DFT results

r2SCAN+rVV10 with HSE06 band edges run on Pm-3m RuAl(110) on P-31m SrSb2O6(10-11) (remark: this method failed a lab check: a barrier's change between two metals on one substrate) finished: E_c − E_F at the interface = 0.43 eV, E_F − E_v at the interface = 4.43 eV
r2SCAN+rVV10 with HSE06 band edges run on tetragonal Ga2AsP (100) [zincblende (110)]/rhombohedral RbNdS2 (10-11) junction (remark: 4f levels left out) finished: band offset VBM(Ga2AsP) − VBM(RbNdS2) = 1.64 eV, band offset CBM(Ga2AsP) − CBM(RbNdS2) = 0.33 eV
r2SCAN+rVV10 run on trigonal CaMg2As2 (0001) covered by tetragonal HfH2 (101) (remark: this method failed a lab check: work of separation) finished: interface separation energy = 1.03 J/m²
r2SCAN+rVV10 with HSE06 band edges run on CsCl-type SmRh (110) on zinc-blende ZnTe (110) (remark: this method failed a lab check: a barrier's change between two metals on one substrate; 4f levels left out) finished: E_c − E_F at the interface = 0.83 eV, E_F − E_v at the interface = 1.21 eV
r2SCAN with HSE06 band edges run on Re on Ga2AsSb(110) (remark: this method failed a lab check: a barrier's change between two contacts on one III–V crystal; this method failed a lab check: a barrier's change between two nitrides or other such compounds on Si or Ge) finished: E_c − E_F at the interface = 0.02 eV, E_F − E_v at the interface = 0.39 eV
r2SCAN+rVV10 run on orthorhombic Si2N2O (010) covered by α-AlAsO4 (0001) finished: interface separation energy = 2.68 J/m², shortest interfacial contact distance = 1.67 Å, interface dipole (ID) = 0.13 eV
r2SCAN+rVV10 run on monoclinic Nb2Se (001) covered by rock-salt HoAs (100) finished: interface separation energy = 0.96 J/m², shortest interfacial contact distance = 2.86 Å, Φ(HoAs) − Φ(Nb2Se) = 0.35 eV
r2SCAN+rVV10 run on cubic Na2Se (111) covered by fcc Al (111) (remark: this method failed a lab check: work of separation) finished: interface separation energy = 0.37 J/m²
r2SCAN+rVV10 run on monoclinic LaTaO4 (001) covered by tetragonal FePt (100) finished: shortest interfacial contact distance = 2.02 Å, interface dipole (ID) = 1.84 eV
r2SCAN+rVV10 with HSE06 band edges run on F-43m BAs(110) on P3121 GeO2(10-11) finished: band offset VBM(BAs) − VBM(GeO2) = 3.70 eV, band offset CBM(BAs) − CBM(GeO2) = 0.03 eV
r2SCAN+rVV10 with HSE06 band edges run on chalcopyrite CuInTe2 (110)/chalcopyrite AgAlTe2 (110) junction, fit 3 (remark: this method missed its lab check) finished: band offset VBM(CuInTe2) − VBM(AgAlTe2) = 0.45 eV, band offset CBM(CuInTe2) − CBM(AgAlTe2) = -0.68 eV
r2SCAN with HSE06 band edges run on CaSi on InAlAs2(001) (remark: this method failed a lab check: a barrier's change between two contacts on one III–V crystal; this method failed a lab check: a barrier's change between two nitrides or other such compounds on Si or Ge) finished: E_c − E_F at the interface = 0.10 eV, E_F − E_v at the interface = 1.26 eV
r2SCAN+rVV10 run on orthorhombic GeSe (100) covered by orthorhombic YGe (010) finished: shortest interfacial contact distance = 2.46 Å, interface dipole (ID) = -1.43 eV
r2SCAN+rVV10 run on trigonal Ho2O2Se (0001) covered by hexagonal InGaO3 (0001) finished: interface separation energy = 1.43 J/m², shortest interfacial contact distance = 1.92 Å, interface dipole (ID) = 0.73 eV
r2SCAN+rVV10 run on cubic Ge (111) covered by scheelite-type HfGeO4 (001) finished: interface separation energy = 0.57 J/m², shortest interfacial contact distance = 2.04 Å, interface dipole (ID) = 0.17 eV
r2SCAN+rVV10 run on hexagonal InN (0001)A covered by Td-WTe2 (001) finished: shortest interfacial contact distance = 2.02 Å, interface dipole (ID) = 0.26 eV